Simulation summary

Formula  Symmetry  System  Theory  Remark  Result
Sn5Te6  #12  temperature: 300  Boltzmann equation in PET-MAD, on a structure that the potential relaxed and DFT didn't  without scattering by electrons; metallic, and in good metals electrons carry most of the heat; the lattice part leaves out scattering by electrons, so may be too high  lattice contribution to the thermal conductivity along b at room temperature (Boltzmann transport, ML interatomic potential) 1.09 W/(m·K); lattice thermal conductivity along the c axis at room temperature (BTE, MLIP) 1.43 W/(m·K)
Ge3Te4  #166  temperature: 300  Boltzmann equation in PET-MAD, on a structure that the potential relaxed and DFT didn't  without scattering by electrons; metallic, and in good metals electrons carry most of the heat; the lattice part leaves out scattering by electrons, so may be too high  lattice contribution to the thermal conductivity along b at room temperature (Boltzmann transport, ML interatomic potential) 3.03 W/(m·K); lattice thermal conductivity along the c axis at room temperature (BTE, MLIP) 0.50 W/(m·K)
Ba5Pa3O12  #14  temperature: 300, grain: 20  Boltzmann equation in PET-OMat, on a structure that the potential relaxed and DFT didn't  without scattering by electrons or spins; metallic, and in good metals electrons carry most of the heat; the lattice part leaves out scattering by electrons, so may be too high  lattice contribution to the thermal conductivity along b at room temperature (Boltzmann transport, ML interatomic potential) 1.02 W/(m·K); lattice thermal conductivity along the c axis at room temperature (BTE, MLIP) 0.95 W/(m·K); average lattice thermal conductivity at room temperature for a grain size of 20 nm (BTE, machine-learning potential) 0.774 W/(m·K)
Ba2V3O9  P21  temperature: 300  Boltzmann equation in PET-OMat, on a structure that the potential relaxed and DFT didn't  without scattering by spins  lattice contribution to the thermal conductivity along b at room temperature (Boltzmann transport, ML interatomic potential) 1.04 W/(m·K); lattice thermal conductivity along the c axis at room temperature (BTE, MLIP) 0.75 W/(m·K)
HgSnAs2  #122  temperature: 300, grain: 20  Boltzmann equation in PET-MAD, on a structure that the potential relaxed and DFT didn't  without scattering by electrons  lattice contribution to the thermal conductivity along b at room temperature (Boltzmann transport, ML interatomic potential) 2.69 W/(m·K); lattice thermal conductivity along the c axis at room temperature (BTE, MLIP) 2.69 W/(m·K); average lattice thermal conductivity at room temperature for a grain size of 20 nm (BTE, machine-learning potential) 0.83 W/(m·K)
ZnMnSnO4  P4122  temperature: 300  Boltzmann equation in PET-OMat, on a structure that the potential relaxed and DFT didn't  without scattering by spins  lattice contribution to the thermal conductivity along b at room temperature (Boltzmann transport, ML interatomic potential) 9.32 W/(m·K); lattice thermal conductivity along the c axis at room temperature (BTE, MLIP) 10.41 W/(m·K)
Ti2CSe  P63/mmc  temperature: 300  Boltzmann equation in PET-MAD, on a structure that the potential relaxed and DFT didn't  without scattering by electrons; metallic, and in good metals electrons carry most of the heat; the lattice part leaves out scattering by electrons, so may be too high  lattice contribution to the thermal conductivity along b at room temperature (Boltzmann transport, ML interatomic potential) 25.99 W/(m·K); lattice thermal conductivity along the c axis at room temperature (BTE, MLIP) 20.62 W/(m·K)
Gd6NiTe2  #189  temperature: 300  Boltzmann equation in PET-OMat, on a structure that the potential relaxed and DFT didn't  without scattering by electrons or spins; metallic, and in good metals electrons carry most of the heat; the lattice part leaves out scattering by electrons, so may be too high  lattice contribution to the thermal conductivity along b at room temperature (Boltzmann transport, ML interatomic potential) 1.57 W/(m·K); lattice thermal conductivity along the c axis at room temperature (BTE, MLIP) 2.30 W/(m·K)